Simulation summary

According to SOGGA, a neutral missing O atom (next to 2 Ru) in tetragonal VRuMo2O10 (P4, #75) (simulation box of 28 atoms) has a near-Fermi-level density of states (DOS, window half-width ≈ 0.4 eV) of 0.333 states/eV per atom, a spin polarization near the Fermi level of 35.97 %, a net spin magnetic moment per cell of 2.765 μB and a largest on-site spin moment of 0.643 μB. According to r²SCAN, a neutral Ca-on-Pd antisite (site 1 of 3) in tetragonal Ca2Pd4Ga3Sb (P-4m2, #115) (simulation box of 30 atoms) has a near-Fermi-level density of states (DOS, window half-width ≈ 0.4 eV) of 0.418 states/eV per atom. According to LDA, Fe-site Zn in L21 Co2FeSi (1 out of 8) has a near-Fermi-level density of states (DOS, window half-width ≈ 0.4 eV) of 1.136 states/eV per atom, a spin polarization near the Fermi level of -60.81 %, a net spin magnetic moment per cell of 35.04 μB and a largest on-site spin moment of 2.574 μB. According to r2SCAN+SOC, B substituting for C (site 1 of 3) in Ti4MoC5 (R-3m) (1 in 20) has a near-Fermi-level density of states (DOS, window half-width ≈ 0.4 eV) of 0.242 states/eV per atom. At the optB86b-vdW level, orthorhombic Ir3Co (Pmmm, #47) shows a near-Fermi-level density of states (DOS, window half-width ≈ 0.4 eV) of 1.143 states/eV per atom, a spin polarization near the Fermi level of -5.85 % and a largest on-site spin moment of 1.113 μB. According to r2SCAN+rVV10, Zr-site Hf in orthorhombic ZrGa2 (Cmmm, #65) (Hf doping level: 25%) (remark: doubtful: the k-mesh, or the interpolation on it, may be too coarse) has a near-Fermi-level density of states (DOS, window half-width ≈ 0.4 eV) of 0.320 states/eV per atom. According to r²SCAN, C substituting for N (3-fold site) in FeN4 (P-1) (1 in 28) has a near-Fermi-level density of states (DOS, window half-width ≈ 0.4 eV) of 0.174 states/eV per atom, a spin polarization near the Fermi level of -18.96 %, a net spin magnetic moment per cell of 1.026 μB and a largest on-site spin moment of 0.798 μB. According to r²SCAN, Nb-site Zn in Cr3Si-type triniobium aluminide (1 out of 24) has a near-Fermi-level density of states (DOS, window half-width ≈ 0.4 eV) of 0.979 states/eV per atom. At the r²SCAN level, trigonal ZrNiCuAl (P-3m1, #164) shows a near-Fermi-level density of states (DOS, window half-width ≈ 0.4 eV) of 0.490 states/eV per atom. At the BEEF-vdW level, monoclinic BaCaCuO3 (C2/m, #12) shows a near-Fermi-level density of states (DOS, window half-width ≈ 0.4 eV) of 0.131 states/eV per atom. According to HSE, tetragonal CaNi4AsP2 (P4/mmm, #123) has a near-Fermi-level density of states (DOS, window half-width ≈ 0.4 eV) of 0.415 states/eV per atom. At the r²SCAN level, a neutral missing Hf atom (14-fold site) in trigonal Hf6MnAs2 (P31m, #157) (simulation box of 27 atoms) shows a near-Fermi-level density of states (DOS, window half-width ≈ 0.4 eV) of 0.658 states/eV per atom, a spin polarization near the Fermi level of -3.18 %, a net spin magnetic moment per cell of 5.795 μB and a largest on-site spin moment of 2.623 μB. At the HSE06+D3(BJ) level, HfZrTa2Te8 (P-3m1) shows a near-Fermi-level density of states (DOS, window half-width ≈ 0.4 eV) of 0.367 states/eV per atom. At the GGA-PBEsol level, rhombohedral Mg4PtSn (R-3m, #166) shows a near-Fermi-level density of states (DOS, window half-width ≈ 0.4 eV) of 0.410 states/eV per atom, a Voigt–Reuss–Hill shear modulus of 18.29 GPa, a Young's modulus E in the Hill approximation of 49.31 GPa, a stiffness matrix element C11 of 82.20 GPa, a stiffness matrix element C12 of 40.51 GPa and a stiffness matrix element C13 of 43.27 GPa. According to HISS, tetragonal La2Ag3Zn4In (P-4m2, #115) has a near-Fermi-level density of states (DOS, window half-width ≈ 0.4 eV) of 0.558 states/eV per atom. According to r²SCAN, Ba2As (Pnma) has a near-Fermi-level density of states (DOS, window half-width ≈ 0.4 eV) of 0.665 states/eV per atom. According to r2SCAN+rVV10, Ni-site Cu in hexagonal SrNi2Ge (P6_3/mmc, #194) (1 out of 16) has a near-Fermi-level density of states (DOS, window half-width ≈ 0.4 eV) of 0.555 states/eV per atom. According to MS0, P substituting for Te in Cu2NiZnTe4 (I-42m) (1 in 16) has a near-Fermi-level density of states (DOS, window half-width ≈ 0.4 eV) of 0.663 states/eV per atom. According to HSE, a neutral missing Ag atom (next to 6 Ag and 6 Cu) in trigonal Ag5Cu4 (P31m, #157) (simulation box of 27 atoms) has a near-Fermi-level density of states (DOS, window half-width ≈ 0.4 eV) of 0.240 states/eV per atom. According to r2SCAN-L, a neutral Pd-on-Mg antisite in tetragonal MgZrPd2 (P4/mmm, #123) (simulation box of 32 atoms) has a near-Fermi-level density of states (DOS, window half-width ≈ 0.4 eV) of 0.712 states/eV per atom. According to OFR2, Co-site Fe (next to 9 Co and 3 Cu) in trigonal Co4Ag5Cu3 (P3m1, #156) (Fe doping level: 8.33%) has a near-Fermi-level density of states (DOS, window half-width ≈ 0.4 eV) of 0.638 states/eV per atom, a spin polarization near the Fermi level of -52.97 %, a net spin magnetic moment per cell of 22.13 μB and a largest on-site spin moment of 2.844 μB. At the r²SCAN level, monoclinic Mg2Nb16C9 (C2/m, #12) (intermediate pair) shows a near-Fermi-level density of states (DOS, window half-width ≈ 0.4 eV) of 0.491 states/eV per atom and a defect pairing energy (negative when pairing is favourable) of -0.204 eV. At the r2SCAN+D3(BJ)-ATM level, neutral O in an interstitial position in rhombohedral TiW (R3, #146) (simulation box of 32 atoms) (remark: doubtful: the average over energy may be far from the value at the Fermi level itself, and can even change the other way) shows a near-Fermi-level density of states (DOS, window half-width ≈ 0.4 eV) of 0.921 states/eV per atom. At the TM level, monoclinic Mg4PdBi (C2/c, #15) shows a near-Fermi-level density of states (DOS, window half-width ≈ 0.4 eV) of 0.350 states/eV per atom.